Computed values

[PBEsol ΔSCF on r²SCAN+rVV10 geometries] silanol-terminated SiO₂ (α-cristobalite, (101) face) with 4.9 single ≡Si–OH sites per nm², surface O atom (bonded to H and Si, and to Ta of the adsorbate; donating an H bond to O; 0.1 Å below the adsorbate-free surface's top heavy atom) beside the adsorbed product of the step O-H* + TaCl5 → O-TaCl4* + HCl, coverage 0.61 per nm² (remark: its lab check passed, but had no case like this; the product may have lower forms): core-level O 1s binding energy (from the vacuum level of the adsorbate-free surface, calibrated to one measured line) = 539.21 eV, core-level O 1s binding-energy shift (relative to the substrate's own line) = 1.26 eV
[r²SCAN ΔSCF on HSE06 geometries] aluminum-doped HfO₂/SiO₂ on (001) silicon, mean line of the regular O atoms inside the amorphous HfO2 in a stack (remark: one small model of the interface; includes this model's interface dipole): core-level O 1s binding-energy shift (relative to the mean line inside the amorphous SiO2 on the channel's upper face) = -1.03 eV